Calculated properties

With DFT (r2SCAN), we obtain for Sr3PtGa3 [C2/m] (remark: metallic, and in good metals electrons carry most of the heat) a bulk over shear modulus of 2.30, a longitudinal sound speed of 3.37 km/s, a transverse sound speed of 1.77 km/s, a mean sound speed of 1.98 km/s, a Debye temperature of 195 K and a minimum lattice thermal conductivity of 0.42 W/(m K).

Calculations on tetragonal Sr2Ni3IrAs4 [No. 115] with DFT (r2SCAN) yield a resistivity times mean free path along worst axis of 43.4 ×10⁻¹⁶ Ω m².

With DFT (r2SCAN), we obtain for monoclinic AgSeF5 [No. 9] an electron density of states mass of 2.3 m_e, an effective density of conduction states at 300 K of 8.7e+19 per cm³, a distance to the next conduction band of 0.30 eV, a hole mass of 11 m_e, a hole density of states mass of 17 m_e and an effective density of valence states at 300 K of 1.8e+21 per cm³.

Calculations on tetragonal SmRu4B4 [No. 142] with DFT (r2SCAN) yield a shear modulus of 117 GPa, a Young's modulus of 304 GPa, a Poisson ratio of 0.30, a density of 9.43 g/cm³, a hydrostatic bulk modulus of 254 GPa and a universal anisotropy index of 0.09.